Calculated properties

When monoclinic HfSeS (P2/m, No. 10) is calculated with SevenNet-l3i5+D3(BJ) (machine-learned potential), the excess enthalpy over a mechanical mixture of P-3m1 HfS2 and P-3m1 HfSe2 is 6.899 meV per atom.

When Hf4SeS7 (P3m1) is calculated with LDA (remark: doubtful: it includes the strain energy of another functional's geometry), the excess enthalpy over a mechanical mixture of P-3m1 HfS2 and P-3m1 HfSe2 is 1.447 meV per atom.